Simulation summary

Within GAM, the point defect B_C (site 5 of 6) in trigonal C6 Mo3 Si2 Ti1 (P3m1) (1 in 24) (remark: doubtful: the cells may differ in a second way, such as a distortion that only some of them made, so their differences needn't come from the stated change) is found to have a density of electronic states g(E) within roughly 0.4 eV on either side of the Fermi level of 0.436 states/eV per atom.
I substituting for Cl in LuWO4Cl (P-1) (1 in 4) was studied in TM (remark: doubtful: it includes the strain energy of another functional's geometry), where its substitution energy equals 1.06 eV.
The neutral point defect Liᵢ in orthorhombic B1 F1 S1 (Amm2) (24-atom cell) was studied in rVV10, where its maximum host-atom displacement Δr_max equals 0.448 angstrom.
tetragonal silicon ditelluride (P4₁2₁2) was studied in PBEsol (remark: doubtful: two programs disagree under PBEsol), where its volume per atom equals 31.3 Å3/atom.
The (001) surface of Nb8Pd (Fmmm) (6.9 Å film) was studied in PBEsol, where its workfunction equals 4.72 eV.
Within AM05, the point defect Ge_O (next to 2 Sc and 1 Ta) in wolframite-type scandium tantalate (1 in 16) is found to have a calculated largest E_g near the Fermi energy of 1.457 eV and a calculated HOMO-LUMO energy gap ΔE_HL of 0.521 eV.
Within AM05, the tetragonal K2 Se4 Tl1 V1(001) surface (I4̄2m) (19.1 Å film) is found to have an ionization potential of 5.09 eV.
the cubic Hg1 Tl1(110) surface (Pm3̄m) (13.3 Å film) was studied in vdW-DF (remark: doubtful), where its workfunction equals 3.07 eV.